First-principles data

- Li2OsBr6 (P-31m): r2SCAN+rVV10 E_vac − E_CBM (monolayer) 5.80 eV, layer thickness between outermost atomic planes 2.93 angstrom, lattice strain on going from bulk to free-standing monolayer 0.3 %, interlayer distance in the bulk crystal 6.15 angstrom, shortest distance between atoms in adjacent layers 3.82 angstrom